Relaxed structures from a DFT study of these cases:
- a Ga vacancy with added 3 H near the interface of amorphous Al2O3 on β-Ga2O3(-201)
- a Ga vacancy near the interface of amorphous Al2O3 on β-Ga2O3(-201)

They can include metastable forms and reference structures, such as a clean host or a free molecule. Learned potentials proposed many of the starting structures, and made any amorphous part.

A periodic cell (Al48Ga59O162, charge +1), relaxed in r2SCAN:
269
Lattice="10.5862 0 0 0.3246 10.5813 0 0 0 25.3893" pbc="T T T"
Al 0.459 9.931 0.036
Ga 5.966 8.68 0.132
Ga 3.677 6.657 0.225
Ga 7.828 0.142 0.431
Ga 9.879 2.248 0.355
Ga 1.691 4.226 0.459
O 3.383 4.852 0.81
O 5.45 6.938 0.779
O 7.611 9.065 1.025
O 0.988 2.657 1.081
O 0.401 5.507 1.071
O 4.765 9.953 1.103
O 9.592 0.463 1.176
O 3.885 1.909 1.244
O 6.206 4.016 1.161
O 8.39 6.128 1.162
O 6.656 1.433 1.261
O 2.607 7.695 1.281
O 10.491 8.487 1.306
O 1.849 10.425 1.314
O 8.807 3.384 1.397
Ga 6.463 5.877 2.019
Ga 4.346 3.757 2.086
Ga 2.081 1.596 2.238
Ga 8.696 8.017 2.189
Ga 3.214 9.273 2.175
Ga 1.042 7.184 2.254
Ga 5.072 0.789 2.431
Ga 7.276 2.891 2.491
Ga 9.385 4.94 2.484
Ga 10.848 10.107 2.638
O 4.943 5.306 3.118
O 7.125 7.355 3.149
O 2.766 3.21 3.154
O 3.322 0.381 3.301
O 5.512 2.519 3.337
O 9.899 6.709 3.26
O 7.672 4.629 3.359
O 2.081 6.021 3.416
O 4.298 8.181 3.407
O 1.494 8.827 3.413
O 0.635 1.071 3.489
O 9.263 9.44 3.452
O 6.471 10.247 3.502
O 8.338 1.754 3.597
O 10.528 3.914 3.562
Ga 3.79 6.491 3.951
Ga 5.996 8.529 4.015
Ga 1.664 4.352 4.071
Ga 7.805 0.093 4.168
Ga 10.018 2.254 4.165
Ga 9.763 6.876 5.138
Ga 3.204 0.52 5.163
Ga 5.391 2.643 5.2
Ga 7.572 4.759 5.213
Ga 1.39 8.951 5.262
O 4.915 0.946 5.707
O 9.282 5.192 5.718
O 0.866 7.264 5.727
O 3.087 9.421 5.736
O 7.091 3.07 5.753
O 3.678 6.6 5.849
O 4.232 3.839 5.926
O 1.499 4.477 5.931
O 6.422 5.96 5.933
O 5.882 8.708 5.893
O 7.707 0.252 6.007
O 2.069 1.709 5.97
O 9.883 2.378 6.01
O 8.624 8.054 5.955
O 10.8 10.166 5.981
Ga 4.864 5.379 6.934
Ga 1.915 6.225 6.945
Ga 4.115 8.339 6.926
Ga 0.523 1.115 7.013
Ga 8.123 2.018 7.027
Ga 2.69 3.25 6.977
Ga 10.299 4.12 6.983
Ga 7.067 7.484 6.962
Ga 9.262 9.575 7.015
Ga 6.288 10.479 6.967
O 2.544 7.771 7.934
O 4.728 9.904 7.948
O 9.333 0.768 8.023
O 6.556 1.445 8.008
O 0.93 2.896 8.006
O 8.738 3.571 8.017
O 3.122 5.02 7.966
O 0.345 5.655 7.98
O 5.294 7.116 7.952
O 7.473 9.226 8.002
O 1.565 0.03 8.218
O 3.739 2.186 8.191
O 5.898 4.326 8.207
O 8.102 6.42 8.209
O 10.312 8.507 8.226
Ga 3.247 0.504 8.769
Ga 5.411 2.651 8.79
Ga 7.582 4.763 8.806
Ga 9.796 6.848 8.812
Ga 1.436 8.916 8.854
Ga 2.954 5.196 9.839
Ga 5.152 7.29 9.821
Ga 9.216 0.904 9.884
Ga 0.798 3.062 9.871
Ga 7.345 9.367 9.87
O 4.092 8.67 10.323
O 0.319 1.375 10.439
O 2.512 3.489 10.391
O 4.633 5.642 10.446
O 1.617 6.288 10.401
O 6.86 7.675 10.412
O 9.035 9.809 10.449
O 5.876 0.016 10.622
O 3.143 0.72 10.605
O 8.052 2.116 10.643
O 5.309 2.805 10.646
O 10.205 4.244 10.642
O 1.154 9.208 10.632
O 7.453 4.891 10.667
O 9.609 6.986 10.658
Ga 1.382 0.227 11.631
Ga 3.541 2.419 11.649
Ga 4.591 9.984 11.605
Ga 6.483 1.547 11.654
Ga 8.665 3.671 11.672
Ga 5.692 4.546 11.691
Ga 0.277 5.835 11.688
Ga 7.893 6.627 11.7
Ga 10.155 8.719 11.678
O 1.977 1.847 12.626
O 8.494 8.196 12.645
O 4.763 1.224 12.715
O 6.925 3.307 12.74
O 4.126 3.973 12.659
O 6.32 6.077 12.704
O 2.981 9.823 12.68
O 10.724 10.281 12.689
O 1.296 4.709 12.847
O 9.071 5.383 12.782
O 0.442 7.44 12.843
O 5.655 8.925 12.825
O 7.514 0.469 12.864
O 9.704 2.597 12.865
O 3.446 6.867 12.925
Ga 9.223 0.906 13.351
Ga 0.819 3.03 13.389
Ga 2.974 5.2 13.435
Ga 5.119 7.273 13.443
Ga 7.341 9.37 13.401
Al 2.813 9.716 14.404
Al 4.68 1.211 14.501
Al 6.887 3.375 14.528
Al 9.138 5.474 14.594
Al 0.548 7.61 14.599
O 6.301 1.76 15.023
O 4.477 10.149 14.969
O 8.536 3.859 15.114
O 2.167 8.219 15.129
O 1.314 0.216 15.172
O 9.09 0.98 15.2
O 0.745 2.903 15.226
O 5.665 4.521 15.215
O 0.185 5.939 15.151
O 2.873 5.03 15.256
O 8.024 6.67 15.324
O 5.347 7.378 15.303
O 7.269 9.493 15.254
O 3.535 2.296 15.356
O 9.997 8.742 15.416
Al 6.432 6.067 15.905
Al 1.873 1.706 15.999
Al 7.328 0.659 16.092
Al 4.07 3.889 16.077
Al 9.652 2.713 16.222
Al 5.58 9.045 16.159
Al 10.515 10.341 16.164
Al 1.358 5.136 16.435
Al 8.47 8.288 16.421
Al 2.356 8.296 16.926
O 5.678 0.12 17.101
O 0.113 1.352 17.134
O 7.982 2.21 17.122
O 10.492 4.151 17.203
O 8.737 10.178 17.234
O 1.53 6.77 17.344
O 6.758 8.075 17.34
O 3.956 9.04 17.255
O 2.668 4.162 17.419
O 6.923 5.249 17.392
O 1.049 9.423 17.474
O 2.618 1.029 17.55
O 5.11 3.492 17.68
O 9.322 7.193 17.711
Al 4.104 0.13 17.914
Al 6.982 3.412 18.09
Al 1.098 0.412 18.274
Al 8.201 5.954 18.359
Al 3.818 4.112 18.722
Al 0.35 7.423 18.669
Al 7.773 0.532 18.76
Al 10.211 4.112 18.928
O 8.457 4.263 18.988
Al 6.617 8.276 19.108
O 6.624 1.913 19.201
O 10.701 5.761 19.561
O 4.354 0.444 19.67
O 4.168 5.562 19.658
O 7.478 6.816 19.723
O 2.068 7.899 19.651
O 4.908 8.344 19.706
O 7.535 9.644 19.702
O 9.124 0.704 19.887
O 0.45 2.884 19.882
O 10.267 8.612 19.92
O 1.118 0.174 19.955
O 3.475 2.944 20.007
Al 3.593 7.175 20.109
Al 5.183 2.06 20.292
Al 1.931 3.085 20.834
Al 4.409 9.71 20.801
Al 10.534 1.296 20.927
Al 1.219 9.101 20.889
Al 9.002 9.615 20.902
O 5.799 3.713 20.97
Al 5.018 5.303 21.34
Al 0.32 5.827 21.31
Al 7.975 6.498 21.396
O 1.659 4.673 21.682
O 9.232 5.246 21.837
O 4.077 6.867 21.796
O 2.903 9.44 21.771
O 8.63 8.043 21.933
O 10.576 10.247 21.917
O 5.37 1.474 21.986
O 1.561 1.826 21.961
O 0.872 7.355 21.995
O 6.397 6.238 22.074
O 5.543 9.313 22.083
O 9.479 2.212 22.225
O 8.126 10.579 22.307
Al 6.141 0.072 22.756
Al 5.598 3.132 22.779
O 4.283 4.406 22.762
Al 5.473 7.641 22.833
Al 8.88 3.744 22.9
Al 9.245 0.65 23.235
Al 2.644 4.761 23.186
O 7.186 3.699 23.493
Al 3.1 9.412 23.57
Al 1.736 1.718 23.693
Al 0.971 7.373 23.741
Al 8.621 8.27 23.701
O 6.91 7.953 23.993
O 3.054 0.532 24.107
O 2.058 3.405 24.157
O 2.19 6.143 24.206
O 9.862 7.026 24.241
O 4.263 8.158 24.188
O 1.517 8.957 24.257
O 0.229 1.025 24.353
O 5.273 2.41 24.418
O 9.754 4.139 24.401
O 9.405 9.72 24.395
O 6.195 10.491 24.506
O 8.259 1.661 24.671
Al 4.488 0.963 25.162
Al 6.824 2.875 25.162
Al 9.585 5.641 25.304

A periodic cell (Al48Ga59O162, charge +2, net moment 1 μB), relaxed in r2SCAN:
269
Lattice="10.5862 0 0 0.3246 10.5813 0 0 0 25.3893" pbc="T T T"
Al 0.435 9.929 0.015
Ga 5.942 8.679 0.126
Ga 3.648 6.659 0.2
Ga 9.857 2.239 0.34
Ga 7.797 0.139 0.407
Ga 1.671 4.218 0.463
O 3.359 4.855 0.798
O 5.418 6.938 0.762
O 7.591 9.06 1.012
O 0.964 2.646 1.069
O 0.38 5.501 1.062
O 8.374 6.126 1.141
O 4.745 9.948 1.086
O 9.568 0.456 1.155
O 6.64 1.43 1.248
O 3.862 1.903 1.231
O 6.184 4.018 1.161
O 2.584 7.694 1.262
O 10.47 8.48 1.281
O 1.828 10.421 1.294
O 8.779 3.377 1.37
Ga 6.429 5.877 1.998
Ga 4.324 3.756 2.071
Ga 3.194 9.267 2.149
Ga 2.064 1.589 2.224
Ga 1.019 7.18 2.225
Ga 8.675 8.005 2.168
Ga 5.058 0.774 2.402
Ga 7.26 2.882 2.474
Ga 9.363 4.933 2.457
Ga 10.833 10.096 2.615
O 2.741 3.209 3.134
O 4.922 5.301 3.111
O 7.103 7.34 3.133
O 9.88 6.698 3.243
O 3.31 0.367 3.285
O 5.501 2.494 3.316
O 7.665 4.608 3.355
O 2.053 6.024 3.398
O 4.277 8.182 3.393
O 1.478 8.817 3.393
O 9.252 9.421 3.43
O 0.619 1.059 3.473
O 10.504 3.911 3.545
O 6.446 10.239 3.501
O 8.319 1.75 3.592
Ga 3.76 6.494 3.918
Ga 1.638 4.356 4.043
Ga 5.977 8.515 3.997
Ga 7.796 0.074 4.131
Ga 10.007 2.246 4.138
Ga 3.207 0.464 5.14
Ga 9.759 6.85 5.116
Ga 5.406 2.579 5.164
Ga 7.595 4.711 5.2
Ga 1.383 8.92 5.238
O 4.899 0.911 5.736
O 9.286 5.175 5.734
O 0.854 7.243 5.73
O 3.074 9.385 5.747
O 7.075 3.041 5.773
O 3.665 6.585 5.832
O 2.076 1.663 5.945
O 4.242 3.79 5.851
O 1.495 4.468 5.912
O 6.448 5.906 5.947
O 8.613 8.012 5.946
O 5.862 8.666 5.889
O 7.71 0.207 5.973
O 9.888 2.366 5.99
O 10.802 10.137 5.965
Ga 4.856 5.345 6.806
Ga 2.692 3.209 6.865
Ga 6.28 10.391 6.927
Ga 0.523 1.087 6.985
Ga 8.156 1.97 6.975
Ga 10.296 4.113 6.997
Ga 1.886 6.216 6.967
Ga 7.068 7.447 6.959
Ga 4.08 8.31 6.953
Ga 9.257 9.542 6.978
O 3.171 4.948 7.869
O 5.278 7.065 7.946
O 9.354 0.749 7.988
O 6.628 1.322 7.986
O 0.95 2.88 7.973
O 8.7 3.543 8.003
O 0.373 5.622 8.034
O 2.516 7.735 7.979
O 7.455 9.173 7.979
O 4.72 9.86 7.998
O 1.572 0.03 8.207
O 3.76 2.224 8.227
O 8.086 6.38 8.237
O 10.286 8.487 8.21
O 5.79 4.271 8.29
Ga 3.246 0.508 8.775
Ga 5.525 2.473 8.772
Ga 7.545 4.723 8.814
Ga 9.785 6.825 8.787
Ga 1.393 8.943 8.843
Ga 3.731 4.462 9.516
Ga 9.229 0.913 9.845
Ga 0.834 3.038 9.828
Ga 5.186 7.221 9.801
Ga 7.296 9.382 9.838
O 0.317 1.384 10.427
O 2.521 3.493 10.418
O 6.868 7.672 10.403
O 4.097 8.613 10.359
O 8.982 9.836 10.375
O 4.7 5.606 10.499
O 5.822 0.012 10.604
O 3.129 0.674 10.618
O 8.007 2.092 10.603
O 5.259 2.813 10.597
O 10.179 4.199 10.572
O 1.145 9.145 10.641
O 7.482 4.898 10.687
O 9.817 6.97 10.682
Ga 1.385 0.178 11.635
Ga 6.462 1.508 11.649
Ga 8.626 3.594 11.621
Ga 10.078 8.835 11.587
Ga 3.514 2.384 11.713
Ga 10.678 5.603 11.726
Ga 7.863 6.661 11.719
Ga 4.586 9.995 11.7
Ga 5.724 4.566 11.817
O 1.978 1.794 12.646
O 8.531 8.209 12.593
O 10.678 10.337 12.63
O 4.772 1.202 12.712
O 6.934 3.289 12.731
O 4.152 3.931 12.675
O 1.361 4.587 12.663
O 2.978 9.778 12.722
O 9.1 5.427 12.789
O 6.389 6.081 12.78
O 3.597 6.834 12.792
O 1.183 6.918 12.774
O 5.708 8.924 12.827
O 7.52 0.469 12.857
O 9.7 2.634 12.878
Ga 2.982 5.24 13.336
O 0.465 7.888 13.306
Ga 9.215 0.936 13.362
Ga 0.846 2.989 13.373
Ga 7.384 9.361 13.416
Ga 5.152 7.3 13.489
Al 4.689 1.218 14.503
Al 6.881 3.39 14.529
Al 2.809 9.744 14.456
Al 9.102 5.521 14.605
O 6.306 1.776 14.998
O 4.488 10.187 15.014
O 1.297 0.31 15.142
O 8.52 3.892 15.093
O 10.761 5.854 15.123
O 9.094 1.03 15.214
O 0.845 3.077 15.246
O 5.666 4.547 15.191
O 2.852 5.015 15.154
O 3.557 2.323 15.327
O 8.008 6.709 15.336
O 5.343 7.415 15.345
O 2.302 8.314 15.349
O 7.288 9.525 15.273
Al 0.688 7.545 15.377
O 10.001 8.769 15.613
Al 6.419 6.088 15.9
Al 1.914 1.755 15.976
Al 4.07 3.929 16.022
Al 7.318 0.706 16.101
Al 1.278 4.782 16.2
Al 5.562 9.092 16.195
Al 10.542 10.418 16.208
Al 9.556 2.745 16.259
Al 8.416 8.353 16.476
O 0.104 1.473 17.115
O 7.92 2.281 17.094
O 5.739 0.206 17.15
O 10.4 4.143 17.198
O 1.267 7.013 17.164
Al 2.405 8.445 17.197
O 8.712 10.261 17.281
O 2.61 4.176 17.352
O 6.858 5.276 17.401
O 6.734 8.145 17.372
O 4.027 9.159 17.366
O 1.095 9.633 17.495
O 2.646 1.155 17.557
O 5.056 3.513 17.652
O 9.215 7.204 17.741
Al 4.142 0.255 17.928
Al 6.921 3.441 18.097
Al 1.112 0.599 18.28
Al 8.119 5.963 18.382
Al 10.807 7.432 18.648
Al 7.631 0.528 18.744
Al 3.751 4.13 18.677
Al 10.167 4.142 18.925
O 8.411 4.289 19.002
Al 6.585 8.292 19.136
O 6.6 1.95 19.221
O 10.696 5.783 19.54
O 2.111 7.972 19.458
O 4.104 5.58 19.626
O 4.343 0.494 19.69
O 7.42 6.827 19.749
O 4.9 8.359 19.74
O 7.521 9.653 19.734
O 1.03 0.256 19.943
O 9.074 0.817 19.854
O 0.429 2.919 19.875
O 10.249 8.643 19.89
O 3.435 2.977 19.986
Al 3.572 7.202 20.092
Al 5.162 2.116 20.313
Al 1.91 3.127 20.834
Al 1.178 9.137 20.829
Al 4.388 9.74 20.792
Al 8.977 9.551 20.933
Al 10.531 1.35 20.972
O 5.769 3.752 20.972
Al 4.962 5.317 21.33
Al 0.285 5.846 21.296
Al 7.922 6.487 21.414
O 1.618 4.697 21.686
O 2.854 9.459 21.715
O 9.203 5.252 21.82
O 4.022 6.881 21.778
O 0.878 7.379 21.938
O 8.604 8.023 21.945
O 10.529 10.268 21.883
O 5.354 1.509 21.994
O 1.531 1.86 21.958
O 6.34 6.247 22.084
O 5.488 9.345 22.1
O 9.432 2.221 22.203
O 7.771 0.003 22.274
Al 6.115 0.097 22.752
Al 5.57 3.168 22.785
O 4.239 4.423 22.761
Al 5.429 7.655 22.828
Al 8.851 3.758 22.894
Al 9.202 0.653 23.226
Al 2.606 4.774 23.189
O 7.165 3.723 23.494
Al 3.074 9.425 23.531
Al 1.715 1.73 23.693
Al 0.955 7.391 23.695
Al 8.587 8.258 23.713
O 6.873 7.962 23.985
O 3.036 0.541 24.079
O 2.029 3.414 24.155
O 2.158 6.162 24.192
O 9.852 7.025 24.212
O 4.221 8.167 24.169
O 1.489 8.975 24.218
O 0.2 1.028 24.328
O 5.25 2.433 24.418
O 9.741 4.142 24.382
O 9.374 9.72 24.373
O 6.187 10.508 24.502
O 8.234 1.661 24.647
Al 4.469 0.977 25.139
Al 6.807 2.885 25.154
Al 9.577 5.644 25.284

A periodic cell (Al48Ga59O162, charge +2, net moment 1 μB), relaxed in r2SCAN:
269
Lattice="10.5862 0 0 0.3246 10.5813 0 0 0 25.3893" pbc="T T T"
Al 0.448 9.936 0.032
Ga 5.955 8.683 0.132
Ga 3.669 6.659 0.225
Ga 7.814 0.145 0.43
Ga 9.87 2.252 0.35
Ga 1.685 4.225 0.463
O 3.373 4.854 0.809
O 5.44 6.943 0.78
O 7.604 9.065 1.022
O 0.98 2.655 1.08
O 0.391 5.505 1.074
O 4.757 9.957 1.105
O 9.582 0.464 1.168
O 3.878 1.913 1.248
O 6.2 4.017 1.168
O 8.381 6.127 1.164
O 6.649 1.436 1.262
O 2.6 7.696 1.281
O 10.481 8.489 1.302
O 1.84 10.429 1.312
O 8.8 3.385 1.395
Ga 6.457 5.881 2.015
Ga 4.34 3.759 2.085
Ga 2.074 1.599 2.24
Ga 1.033 7.186 2.247
Ga 8.687 8.021 2.189
Ga 3.207 9.276 2.169
Ga 5.067 0.791 2.428
Ga 7.271 2.893 2.492
Ga 9.38 4.94 2.482
Ga 10.84 10.111 2.631
O 4.94 5.306 3.115
O 2.758 3.214 3.156
O 7.118 7.357 3.152
O 3.317 0.384 3.304
O 5.511 2.512 3.345
O 9.894 6.712 3.261
O 7.678 4.625 3.368
O 2.068 6.028 3.423
O 4.288 8.19 3.414
O 1.489 8.83 3.406
O 0.628 1.071 3.492
O 9.259 9.443 3.453
O 6.461 10.253 3.513
O 8.331 1.759 3.605
O 10.519 3.921 3.573
Ga 3.785 6.492 3.932
Ga 5.989 8.533 4.012
Ga 1.656 4.356 4.068
Ga 7.799 0.095 4.167
Ga 10.013 2.257 4.163
Ga 9.764 6.88 5.132
Ga 3.202 0.519 5.159
Ga 5.401 2.621 5.203
Ga 7.593 4.749 5.216
Ga 1.389 8.955 5.245
O 4.903 0.936 5.747
O 0.86 7.276 5.745
O 7.09 3.072 5.774
O 9.293 5.205 5.754
O 3.686 6.593 5.838
O 3.077 9.431 5.758
O 4.241 3.825 5.921
O 1.498 4.485 5.94
O 6.438 5.954 5.928
O 5.875 8.711 5.905
O 7.702 0.253 6.01
O 2.068 1.712 5.968
O 9.883 2.384 6.013
O 8.624 8.058 5.952
O 10.806 10.163 5.992
Ga 4.883 5.363 6.9
Ga 1.927 6.218 6.92
Ga 7.08 7.477 6.95
Ga 4.125 8.329 6.901
Ga 0.515 1.13 6.998
Ga 8.125 2.018 7.031
Ga 2.699 3.242 6.963
Ga 10.309 4.128 7.007
Ga 9.251 9.585 6.999
Ga 6.285 10.471 6.993
O 3.141 5.01 7.945
O 5.306 7.102 7.933
O 2.571 7.747 7.929
O 9.336 0.77 8.025
O 6.563 1.438 8.022
O 0.934 2.898 8.014
O 8.748 3.568 8.031
O 7.478 9.225 8.011
O 4.722 9.858 8.029
O 0.395 5.663 8.053
O 1.563 0.05 8.216
O 3.747 2.192 8.194
O 5.888 4.341 8.237
O 8.102 6.416 8.212
O 10.299 8.512 8.223
Ga 1.434 8.923 8.719
Ga 3.245 0.525 8.773
Ga 5.423 2.648 8.791
Ga 7.59 4.757 8.81
Ga 9.782 6.852 8.815
Ga 3.001 5.137 9.787
Ga 5.214 7.258 9.774
Ga 9.223 0.91 9.883
Ga 0.792 3.055 9.879
Ga 7.372 9.377 9.879
O 4.098 8.689 10.264
O 0.335 1.353 10.442
O 2.505 3.495 10.398
O 1.626 6.295 10.356
O 6.863 7.69 10.419
O 4.598 5.692 10.492
O 9.079 9.801 10.451
O 5.888 0.013 10.63
O 3.147 0.723 10.615
O 8.061 2.118 10.641
O 1.182 9.184 10.578
O 5.312 2.815 10.652
O 10.215 4.25 10.655
O 7.45 4.898 10.675
O 9.622 6.986 10.669
Ga 6.501 1.552 11.65
Ga 1.404 0.298 11.69
Ga 3.543 2.442 11.654
Ga 8.671 3.664 11.673
Ga 5.71 4.537 11.714
Ga 7.878 6.633 11.711
Ga 10.093 8.701 11.745
Ga 4.62 10.059 11.66
Ga 0.212 5.814 11.754
O 2.97 9.773 12.645
O 4.768 1.213 12.716
O 2.001 1.871 12.652
O 6.94 3.3 12.747
O 4.147 3.971 12.669
O 6.322 6.067 12.713
O 8.473 8.183 12.663
O 10.737 10.275 12.66
O 1.322 4.713 12.822
O 9.081 5.383 12.798
O 3.491 6.821 12.839
O 0.5 7.447 12.813
O 5.651 8.908 12.792
O 7.528 0.462 12.85
O 9.72 2.591 12.857
Ga 9.235 0.902 13.341
Ga 0.825 3.046 13.395
Ga 7.327 9.372 13.393
Ga 2.984 5.172 13.451
Ga 5.146 7.273 13.456
Al 2.829 9.721 14.387
Al 4.686 1.217 14.509
Al 6.894 3.377 14.54
Al 9.141 5.47 14.619
Al 0.566 7.6 14.579
O 6.311 1.756 15.018
O 4.487 10.157 14.961
O 8.546 3.849 15.125
O 0.198 5.935 15.141
O 2.197 8.205 15.097
O 1.327 0.21 15.159
O 9.098 0.967 15.188
O 0.755 2.907 15.228
O 5.674 4.523 15.226
O 7.266 9.494 15.244
O 2.891 5.044 15.259
O 8.027 6.666 15.333
O 5.342 7.376 15.302
O 3.547 2.303 15.359
O 10.015 8.73 15.396
Al 6.437 6.072 15.927
Al 1.889 1.703 15.986
Al 7.351 0.65 16.062
Al 4.079 3.891 16.094
Al 10.533 10.328 16.142
Al 9.664 2.71 16.232
Al 5.588 9.046 16.158
Al 1.374 5.131 16.438
Al 8.486 8.269 16.412
Al 2.38 8.287 16.9
O 5.719 0.11 17.135
O 0.118 1.339 17.122
O 7.983 2.182 17.131
O 10.501 4.149 17.207
O 3.972 9.041 17.247
O 8.752 10.155 17.219
O 1.553 6.768 17.337
O 6.761 8.058 17.331
O 2.676 4.156 17.418
O 6.932 5.241 17.403
O 2.63 1.021 17.545
O 1.064 9.405 17.46
O 5.117 3.479 17.696
O 9.337 7.186 17.707
Al 4.122 0.129 17.916
Al 6.988 3.404 18.105
Al 1.112 0.399 18.244
Al 8.214 5.949 18.363
Al 0.368 7.425 18.65
Al 7.698 0.508 18.69
Al 3.82 4.107 18.727
Al 10.22 4.119 18.932
O 8.467 4.256 18.993
Al 6.609 8.262 19.101
O 6.641 1.903 19.228
O 10.7 5.774 19.563
O 4.347 0.447 19.671
O 4.154 5.565 19.657
O 7.485 6.817 19.722
O 2.048 7.907 19.661
O 4.902 8.343 19.703
O 7.538 9.637 19.691
O 1.02 0.173 19.933
O 9.101 0.748 19.854
O 0.449 2.892 19.897
O 10.245 8.637 19.913
O 3.469 2.943 20.013
Al 3.58 7.177 20.107
Al 5.186 2.073 20.303
Al 1.935 3.103 20.843
Al 4.405 9.711 20.8
Al 1.199 9.081 20.917
Al 8.96 9.589 20.934
Al 10.547 1.328 20.966
O 5.795 3.722 20.974
Al 5.004 5.303 21.34
Al 0.31 5.832 21.314
Al 7.959 6.488 21.398
O 1.65 4.684 21.69
O 9.225 5.249 21.838
O 4.059 6.874 21.794
O 2.883 9.461 21.761
O 8.619 8.037 21.939
O 10.543 10.259 21.905
O 5.353 1.482 21.992
O 1.553 1.825 21.957
O 0.846 7.374 21.994
O 6.38 6.244 22.07
O 5.531 9.317 22.085
O 9.455 2.213 22.211
O 7.779 0.012 22.284
Al 6.122 0.082 22.761
Al 5.587 3.143 22.782
O 4.272 4.416 22.769
Al 5.457 7.642 22.833
Al 8.865 3.749 22.901
Al 9.219 0.654 23.239
Al 2.637 4.769 23.195
O 7.177 3.708 23.497
Al 3.091 9.419 23.567
Al 1.73 1.721 23.698
Al 0.959 7.378 23.746
Al 8.608 8.256 23.719
O 6.896 7.951 23.992
O 3.046 0.536 24.107
O 2.047 3.408 24.155
O 2.176 6.151 24.207
O 9.851 7.018 24.243
O 4.249 8.164 24.186
O 1.504 8.965 24.249
O 0.215 1.029 24.342
O 5.263 2.417 24.421
O 9.748 4.132 24.399
O 9.388 9.719 24.384
O 6.189 10.493 24.509
O 8.246 1.659 24.663
Al 4.481 0.971 25.162
Al 6.813 2.88 25.163
Al 9.575 5.632 25.307
